First-principles data

At the GW (G₀W₀@LDA) level, MgCl2 (P42/mnm) (+1% biaxial strain in the (001) plane) shows a calculated E_gap of 7.07 eV. When unstrained MgCl2 (R-3m) is measured, the band gap is 9.2 eV.
According to revPBE, PbSr₂GeO₆ (P4/mmm) (remark: doubtful: it includes the strain energy of another functional's geometry) has an E_form of -1.64 eV per atom.
At the SevenNet-0 (machine-learned potential) level, WC-type MoN (-2% biaxial strain in the (10-10) plane) (remark: without LO-TO splitting) shows a highest Γ-point phonon frequency of 413 1/cm.
According to HSE06, Zn₂Cd₂SeSTe₂ (P3m1) (on the lattice of Hg2Zn2SeSTe2) has a calculated Eg^dir of 1.611 eV.